Simulation summary

Within DFT-PBEsol, Pt5FeZn4 [P4/mmm] is found to have a formation energy from the elements of -0.48 eV/atom.